First-principles data

When the gas-phase reaction Si(CH3)3(N(CH3)2) + SiH(OSiH3)3 → Si(CH3)3(Si(OSiH3)3) + HN(CH3)2 (second reactant: a molecular model of a hydride; surface modeled: silica) is calculated with PBE0-D3(BJ)//ωB97X-D3(BJ) (remark: not checked against measurements), the enthalpy of activation at 298 K (singlet pathway, from separated reactants) is 170.8 kJ mol⁻¹.

When the gas-phase reaction V(OEt)4 + H2O → V(OH)(OEt)3 + EtOH is calculated with ωB97M(2)//PBE0-D3(BJ) (remark: not checked against measurements; the saddle lies below the separated products; the barrier from the reactants' complex may be much higher), the enthalpy of activation, ΔH‡, at T = 298 K for a single step, with separated reactants as the zero of enthalpy is 15.7 kJ mol⁻¹.

We ran PBE0-D3(BJ) on the gas-phase reaction SiMe(OMe)3 + HF → SiF(OMe)3 + CH4 (remark: not checked against measurements; the barrier from the reactants' complex may be much higher) and found that its enthalpy of activation, ΔH‡, at T = 298 K for a single step, with separated reactants as the zero of enthalpy is 128.3 kJ mol⁻¹ and its entropic term ΔS‡ of the one-step barrier at 298 K and 1 bar, measured from separated reactants is -161 J/(mol K).

We ran ωB97M(2)//PBE0-D3(BJ) on the gas-phase reaction Si(OEt)4 + H2O → Si(OH)(OEt)3 + EtOH (remark: not checked against measurements; the barrier from the reactants' complex may be much higher) and found that its enthalpy of activation, ΔH‡, at T = 298 K for a single step, with separated reactants as the zero of enthalpy is 87.7 kJ mol⁻¹.

When the gas-phase reaction between MoOCl4 and HCl yielding the addition product Mo(OH)Cl5 is calculated with PW6B95-D3(BJ)//ωB97X-D3(BJ) (remark: not checked against measurements), the enthalpy of activation at 298 K (singlet pathway, from separated reactants) is 102.0 kJ mol⁻¹.

We ran PBE0-D3(BJ) on the gas-phase reaction Ta(NtBu)(NEt2)3 → Ta(NtBu)(NHEt)(NEt2)2 + C2H4 (remark: not checked against measurements) and found that its single-step enthalpy barrier at 298 K is 271.9 kJ mol⁻¹ and its single-step entropy of the transition state relative to the reactants at 298 K and 1 bar is -1 J/(mol K).

We ran ωB97M-V//PBE0-D3(BJ) on the gas-phase reaction ScCp3 + NH3 → ScCp2(NH2) + CpH (remark: not checked against measurements; the barrier from the reactants' complex may be much higher) and found that its enthalpy of activation, ΔH‡, at T = 298 K for a single step, with separated reactants as the zero of enthalpy is 29.2 kJ mol⁻¹, its single-step activation free energy from separated reactants at 298 K and 1 bar is 72 kJ mol⁻¹, its single-step activation free energy from separated reactants at 500 K and 1 bar is 102 kJ mol⁻¹ and its single-step activation free energy from separated reactants at 700 K and 1 bar is 131 kJ mol⁻¹.

We ran ωB97M-V//PBE0-D3(BJ) on the gas-phase reaction AuMe3(PMe3) + HF → AuMe2F(PMe3) + CH4 (remark: not checked against measurements; the barrier from the reactants' complex may be much higher) and found that its enthalpy of activation, ΔH‡, at T = 298 K for a single step, with separated reactants as the zero of enthalpy is 58.2 kJ mol⁻¹, its single-step activation free energy from separated reactants at 298 K and 1 bar is 100 kJ mol⁻¹, its single-step activation free energy from separated reactants at 500 K and 1 bar is 129 kJ mol⁻¹ and its single-step activation free energy from separated reactants at 700 K and 1 bar is 159 kJ mol⁻¹.

When the gas-phase reaction Ru(EtCp)Et(CO)2 + SiH4 → Ru(EtCp)H(CO)2 + SiH3Et is calculated with PBE0-D3(BJ) (remark: not checked against measurements; oxidative addition wasn't searched), the enthalpy of activation, ΔH‡, at T = 298 K for a single step, with separated reactants as the zero of enthalpy is 286.4 kJ mol⁻¹ and the entropic term ΔS‡ of the one-step barrier at 298 K and 1 bar, measured from separated reactants is -155 J/(mol K).

We ran CCSD(T)//PBE0-D3(BJ) on the gas-phase reaction GeH3(SH) → GeH2 + H2S (remark: not checked against measurements) and found that its single-step enthalpy barrier at 298 K is 203.1 kJ mol⁻¹.

We ran r²SCAN-D4//ωB97X-D3(BJ) on the gas-phase protolysis CoCp(CO)2 + HCl → CoCl(CO)2 + CpH (remark: the same calculation in ωB97M-V missed its lab check on activation energies; the saddle lies below the separated products) and found that its activation enthalpy ΔH‡ at 298 K for the triplet pathway from isolated reactants is 87.9 kJ mol⁻¹.

We ran ωB97M-V//ωB97X-D3(BJ) on the oxidative addition reaction Ir(CH2CHCH2)(CO)3 + H2O → IrH(CH2CHCH2)(OH)(CO)3 in the gas phase (remark: this method missed its lab check on activation energies) and found that its enthalpy of activation at 298 K (singlet pathway, from separated reactants) is 187.4 kJ mol⁻¹.

We ran ωB97M(2)//PBE0-D3(BJ) on the gas-phase reaction Zn(OiPr)2 + H2S → Zn(OiPr)(SH) + iPrOH (remark: not checked against measurements; the reactants first form a complex; the barrier from the reactants' complex may be much higher) and found that its enthalpy of activation, ΔH‡, at T = 298 K for a single step, with separated reactants as the zero of enthalpy is -13.3 kJ mol⁻¹.

When the formation of Ta((CH3)3CNH)(N(CH3)2)3(OH) from Ta((CH3)3CN)(N(CH3)2)3 and H2O in the gas phase is calculated with PBE0-D3(BJ)//ωB97X-D3(BJ) (remark: not checked against measurements), the enthalpy of activation at 298 K (singlet pathway, from separated reactants) is 7.9 kJ mol⁻¹.

We ran PBE0-D3(BJ)//ωB97X-D3(BJ) on the gas-phase conversion of TaF5 to Ta(HCOO)F4 via protonolysis by HCOOH with release of HF (remark: the same calculation in ωB97M-V missed its lab check on activation energies; the saddle lies below the separated products) and found that its enthalpy of activation at 298 K (singlet pathway, from separated reactants) is -6.3 kJ mol⁻¹.

We ran ωB97M-V//PBE0-D3(BJ) on the gas-phase reaction Mg(OEt)2 → MgH(OEt) + MeCHO (remark: not checked against measurements; the saddle lies below the separated products) and found that its single-step enthalpy barrier at 298 K is 128.6 kJ mol⁻¹, its one-step activation free energy at 298 K and 1 bar is 129 kJ mol⁻¹, its one-step activation free energy at 500 K and 1 bar is 127 kJ mol⁻¹ and its one-step activation free energy at 700 K and 1 bar is 126 kJ mol⁻¹.

When WO2Cl2 + SiH3 → WO2Cl + SiH3Cl (abstraction, gas phase) is calculated with PBE0-D3(BJ)//ωB97X-D3(BJ) (remark: the same calculation in ωB97M-V missed its lab check on activation energies; the saddle lies below the separated products; strong spin-orbit coupling is left out), the ΔH‡ (298 K, doublet path, vs. separated reactants) is -18.1 kJ mol⁻¹.

We ran PW6B95-D3(BJ)//ωB97X-D3(BJ) (ωB97X-V for some structures) on the gas-phase ligand exchange Ru(acac)2(CO)2 + SiH2Cl2 → Ru(acac)Cl(CO)2 + SiH2ClOC(CH3)(CHC(CH3)(O)) (acac: acetylacetonate) (remark: not checked against measurements) and found that its enthalpy of activation at 298 K (singlet pathway, from separated reactants) is 72.5 kJ mol⁻¹.

When the gas-phase reaction Zn(NEtMe)2 + NH3 → Zn(NH2)(NEtMe) + HNEtMe is calculated with ωB97M-V//PBE0-D3(BJ) (remark: not checked against measurements; the barrier from the reactants' complex may be much higher), the enthalpy of activation, ΔH‡, at T = 298 K for a single step, with separated reactants as the zero of enthalpy is 3.7 kJ mol⁻¹, the single-step activation free energy from separated reactants at 298 K and 1 bar is 51 kJ mol⁻¹, the single-step activation free energy from separated reactants at 500 K and 1 bar is 83 kJ mol⁻¹ and the single-step activation free energy from separated reactants at 700 K and 1 bar is 115 kJ mol⁻¹.

We ran PW6B95-D3(BJ)//ωB97X-D3(BJ) on the gas-phase silylation WO2Cl2 + SiH4 → WO2(SiH3)Cl + HCl (remark: not checked against measurements) and found that its enthalpy of activation at 298 K (singlet pathway, from separated reactants) is 163.9 kJ mol⁻¹.

When the gas-phase reaction ZnMe2 + H2S → ZnMe(SH) + CH4 is calculated with ωB97M(2)//PBE0-D3(BJ) (remark: not checked against measurements; the barrier from the reactants' complex may be much higher), the enthalpy of activation, ΔH‡, at T = 298 K for a single step, with separated reactants as the zero of enthalpy is 86.1 kJ mol⁻¹.

We ran r²SCAN-D4//PBE0-D3(BJ) on the gas-phase reaction MoH(NMe2)3 → Mo(NMe2)2 + HNMe2 (remark: not checked against measurements; the saddle lies below the separated products; a ground state's spin is unsure; the products need a change of spin) and found that its single-step enthalpy barrier at 298 K is 167.8 kJ mol⁻¹.

We ran r²SCAN-D4//PBE0-D3(BJ) on the gas-phase reaction SiH3Cl + H2O → SiH3(OH) + HCl (remark: not checked against measurements; the barrier from the reactants' complex may be much higher) and found that its enthalpy of activation, ΔH‡, at T = 298 K for a single step, with separated reactants as the zero of enthalpy is 74.3 kJ mol⁻¹.

We ran PBE0-D3(BJ)//ωB97M-V on the gas-phase reaction TaF4(OiPr) → TaHF4 + Me2CO (remark: not checked against measurements; the saddle lies below the separated products) and found that its single-step enthalpy barrier at 298 K is 164.2 kJ mol⁻¹.

When the gas-phase reaction Ti(iPr)Cl3 → TiHCl3 + propene is calculated with r²SCAN-D4//PBE0-D3(BJ) (remark: not checked against measurements; the saddle lies below the separated products), the single-step enthalpy barrier at 298 K is 133.8 kJ mol⁻¹.

We ran r²SCAN-D4//ωB97X-D3(BJ) on the gas-phase protolysis Ru(EtCp)2 + HCOOH → Ru(EtCp)(HCOO) + EtCpH (EtCpH: 1-ethylcyclopentadiene) (remark: the same calculation in ωB97M-V missed its lab check on activation energies; the saddle lies below the separated products) and found that its enthalpy of activation at 298 K (singlet pathway, from separated reactants) is 150.7 kJ mol⁻¹.

When the gas-phase reaction LaI3 + H2O → LaI2(OH) + HI is calculated with ωB97M(2)//PBE0-D3(BJ) (remark: not checked against measurements; the saddle lies below the separated products; the reactants first form a complex; the barrier from the reactants' complex may be much higher), the enthalpy of activation, ΔH‡, at T = 298 K for a single step, with separated reactants as the zero of enthalpy is -8.9 kJ mol⁻¹.

When the gas-phase reaction Si(CH3)3(N(CH3)2) + cyclo[OSiH2OSiH2OSiH2OSiH2] → Si(CH3)3(OSiH2OSiH2OSiH2OSiH2N(CH3)2) (second reactant: a molecular model of a siloxane ring of four Si; surface modeled: silica) is calculated with PW6B95-D3(BJ)//ωB97X-D3(BJ) (remark: not checked against measurements), the enthalpy of activation at 298 K (singlet pathway, from separated reactants) is 84.6 kJ mol⁻¹.

We ran PBE0-D3(BJ)//ωB97X-D3(BJ) on the bimolecular gas-phase exchange SiCl(CH3)3 + Al(CH3)3 → Si(CH3)4 + Al(CH3)2Cl (remark: not checked against measurements) and found that its enthalpy of activation at 298 K (singlet pathway, from separated reactants) is 84.2 kJ mol⁻¹.

We ran PBE0-D3(BJ)//ωB97X-D3(BJ) on the gas-phase silylation Ti(N(CH3)2)2Cl2 + SiH4 → Ti(N(CH3)2)2(SiH3)Cl + HCl (remark: not checked against measurements) and found that its enthalpy of activation at 298 K (singlet pathway, from separated reactants) is 170.0 kJ mol⁻¹.

When the gas-phase reaction Hf(NiPr2)(OMe)3 → HfH(OMe)3 + iPrN=CMe2 is calculated with ωB97M(2)//PBE0-D3(BJ) (remark: not checked against measurements; the saddle lies below the separated products), the single-step enthalpy barrier at 298 K is 162.2 kJ mol⁻¹.

We ran ωB97M-V//PBE0-D3(BJ) on the gas-phase reaction Bi(OEt)3 + NH3 → Bi(NH2)(OEt)2 + EtOH (remark: not checked against measurements; the saddle lies below the separated products; the barrier from the reactants' complex may be much higher) and found that its enthalpy of activation, ΔH‡, at T = 298 K for a single step, with separated reactants as the zero of enthalpy is 34.7 kJ mol⁻¹, its single-step activation free energy from separated reactants at 298 K and 1 bar is 83 kJ mol⁻¹, its single-step activation free energy from separated reactants at 500 K and 1 bar is 117 kJ mol⁻¹ and its single-step activation free energy from separated reactants at 700 K and 1 bar is 150 kJ mol⁻¹.